Compound & System & Functional & Remark & Result \\
\hline
aqueous conversion of [Sn(C2H6O7P2)(OH)(H2O)]⁻ (distorted seesaw, singlet, ligand bound by 2 phosphoryl O, protonated at alcohol O and phosphoryl O ×2) to [Sn(C2H5O7P2)(H2O)2]⁻ (seesaw, singlet, ligand bound by 2 phosphoryl O, protonated at alcohol O and phosphoryl O) & balanced by liquid water; ligand, in any protonation state: 1-hydroxyethane-1,1-diphosphonate & ωB97M-V/SMD//B3LYP-D4 with no outer waters & not checked against measurements & standard Gibbs energy change at 25 °C 4.6 kJ/mol \\
a-InGaZnO (In:Ga:Zn = 1:3:6) & Zn atom (bonded to 4 O; 2.45 Å from the defect) at an O vacancy holding two H (charge +2; as one H on metal and a hydroxyl; the missing O was bonded to 4 Zn; nearest metals Zn at 1.8 Å, Zn at 2.1 Å, Zn at 2.7 Å, Zn at 2.9 Å and Ga at 3.5 Å) & LAK on r2SCAN geometries & such values missed their lab check; a learned potential made the glass & quadrupole coupling C_Q of ⁶⁷Zn 29.2 MHz \\